First-principles data

Ba$_2$CdPSb (Cmc2$_1$, no. 36) | r²SCAN+rVV10 | crystallographic density D$_x$ 5.27 g/cm3 | energy above the convex hull of competing phases 22 meV atom⁻¹ | E$_{coh}$ 3.48 eV per atom
La$_4$O$_{12}$Ti$_3$ (P$\bar{1}$, no. 2) | r2SCAN meta-GGA | crystallographic density D$_x$ 5.93 g/cm3 | E$_{coh}$ 6.96 eV per atom
Pr2RuI2 (P-3m1) | r²SCAN+rVV10 | crystallographic density D$_x$ 6.24 g/cm3 | energy above the convex hull of competing phases 225 meV atom⁻¹ | total DOS at the Fermi energy 0.10 per eV per atom
N$_6$ReZr$_3$ (Cmc2$_1$, no. 36) | r2SCAN meta-GGA | crystallographic density D$_x$ 7.27 g/cm3 | energy above the convex hull of competing phases 48 meV atom⁻¹ | E$_{coh}$ 6.57 eV per atom | total DOS at the Fermi energy 0.38 per eV per atom
BiO$_{12}$P$_3$Ti (R$\bar{3}$, no. 148) | r²SCAN+U+rVV10 | crystallographic density D$_x$ 3.94 g/cm3 | energy above the convex hull of competing phases 87 meV atom⁻¹
AlPt$_5$Zr (P4/mmm, no. 123) | DFT (PBEsol) | crystallographic density D$_x$ 16.22 g/cm3 | energy above the convex hull of competing phases 48 meV atom⁻¹ | total DOS at the Fermi energy 0.30 per eV per atom
NaO$_3$Pa (R$\bar{3}$, no. 148) | r2SCAN meta-GGA | crystallographic density D$_x$ 6.39 g/cm3 | energy above the convex hull of competing phases 81 meV atom⁻¹ | E$_{coh}$ 6.43 eV per atom
F$_7$GaSn (Imma, no. 74) | r2SCAN meta-GGA | crystallographic density D$_x$ 4.00 g/cm3 | energy above the convex hull of competing phases 18 meV atom⁻¹ | E$_{coh}$ 4.09 eV per atom